Calculated properties

r2SCAN predicts that a Ga atom (bonded to 5 O; 3.57 Å from the defect) at interstitial H (charge -1; as H on metal; nearest metals Ga at 1.9 Å, In at 1.9 Å, Ga at 3.2 Å, Ga at 3.2 Å and Ga at 3.4 Å) in non-crystalline InGaZnO<sub>4</sub> (remark: such values missed their lab check; a learned potential made the glass; usually not the lowest form at this charge; includes a lasting rearrangement of the glass) has a ⁷¹Ga quadrupolar coupling constant C_Q of -19.3 MHz and an asymmetry parameter of the nuclear quadrupole interaction of 0.48.